Calculated properties

4H-SiC (No. 186) (biaxially strained by +4.5% in the (0001) plane, cell otherwise fixed) was studied in HSE06@PBE, where its calculated band gap equals 2.83 eV. Experiment gives unstrained SiC (4H, P63mc) a band gap of 3.26 eV (300 K).
RbLiTa2O6 (No. 155) was studied in SevenNet-l3i5 (machine-learned potential), where its atomic volume equals 12.8 Å³ per atom.
Within WC, Ga3AlN2P2 (Cm) (+2.25% shear strain between [010] and [100]) is found to have a DOS within ~0.2 eV of EF of 0.086 states/eV per atom, a total energy per atom referenced to zero strain of 1.129 meV per atom and a shear stress τ of 1.028 GPa.
A two-dimensional structure of Fe2AsCl was studied in HSE06 (remark: doubtful: this k-mesh is coarse for a metal), where its workfunction equals 5.17 eV.
Ba2ZrHfO6 (No. 123) (initial space group P4mm) was studied in HSE06@PBE, where its calculated lowest direct bandgap equals 5.181 eV.
Li4Pd2AgAl (No. 166) was studied in PBEsol, where its atomic volume equals 13.5 Å³ per atom.
Within EAM (force field), Fe3Co2Pt7 (No. 115) is found to have a C44 of 95.38 GPa, a VRH Poisson's ratio of 0.371, a vL (polycrystal) of 4.389 km/s, an isotropic aggregate VS of 1.985 km/s and a Debye temperature from elastic constants of 281.8 K.
Within PET-OMAD-S (machine-learned potential), Al2AsSb (No. 160) (remark: without LO-TO splitting) is found to have an ω_max(Γ) of 350 1/cm.
PdNi3 (Fm-3m) was studied in r2SCAN, where its DOS within ~0.2 eV of EF equals 1.018 states/eV per atom, its average Fermi velocity equals 3.634 10⁵ m/s, its spin polarisation in the vicinity of the Fermi level equals -71.24 % and its maximum site-projected spin moment equals 0.759 μB.
Within PBEsol, CoPdSi4 (No. 166) is found to have a calculated band gap of 0.00 eV.
BiSbSe2 (P3m1) (on the lattice of BiSbTe2) was studied in vdW-DF-cx, where its DOS within ~0.4 eV of EF equals 0.131 states/eV per atom.
zinc-blende BP (No. 216) was studied in SevenNet-l3i5 (machine-learned potential), where its ΔHf equals -0.42 eV atom⁻¹. Experimentally, it has a formation enthalpy of -27.6 kcal/mol (cubic, 298 K).
Na12Au2CuAgO8 (No. 38) (biaxially strained by -1% in the (001) plane) was studied in HSEsol, where its calculated band gap equals 2.96 eV.
Within PET-MAD-S 1.6 (machine-learned potential), LuYOsAu (No. 216) (remark: without LO-TO splitting) is found to have an ω_max(Γ) of 171 1/cm.
Within PBEsol, KLiTa2O6 (No. 155) is found to have an atomic volume of 12.0 Å³ per atom.
Within r2SCAN, Ba3SrCo4O12 (No. 6) (spins antiparallel between neighbouring (001) planes) is found to have a net spin moment of 0.00 μ_B/atom.